First-principles data

We ran transition-state theory on HSE06-D3(BJ)//r2SCAN+rVV10 on the reaction AlH3(NMe3) → AlH3* + NMe3 (AlH3(NMe3) = trihydrido(trimethylamine)aluminium) at a full inhibitor layer of (dimethylamino)trimethylsilane (bound by SiMe3(NMe2) + H* → SiC3H9* + C2H7N; 0.7 per nm²) on methyl-terminated amorphous SiO$_2$ with residual OH (2.8 Si-CH$_3$ and 1.4 OH per nm²), a model of SiOCH (1.45 nm² cell, gas at 10 Pa) (remark: not checked against measurements; no saddle was found; one patch of a glass that a learned potential made; the products lie above the transition state; the slab may have a lower form; with estimated vibrations) and found that its log10 of the reactive sticking coefficient at 250 °C is -7.2. We ran transition-state theory on rev-vdW-DF2//r2SCAN+rVV10 on the reaction Ru(EtCp)2 → C14H17Ru* + H* (by C-H scission, on the surface's metal atoms; Ru(EtCp)2 = bis(ethylcyclopentadienyl)ruthenium) at a full inhibitor layer of phenylphosphonic acid (bound by PhPO3H2 → PC6H6O3* + ½ H2; 4.5 per nm²) on clean TiN(100) (1.78 nm² cell, gas at 10 Pa) (remark: not checked against measurements; from a constrained structure, not a true saddle; with estimated vibrations) and found that its log10 of the reactive sticking coefficient at 250 °C is -34.3. We ran transition-state theory on rev-vdW-DF2//r2SCAN+rVV10 on the reaction WOCl4 → WOCl3* + Cl* at a full inhibitor layer of (dimethylamino)trimethylsilane (bound by SiMe3(NMe2) → SiC5H14N* + ½ H2; 2.0 per nm²), less one molecule per cell, on clean (110) facet of W (1.48 nm² cell, gas at 10 Pa) (remark: not checked against measurements; an upper limit; with estimated vibrations) and found that its log10 of the reactive sticking coefficient at 400 °C is 0.0.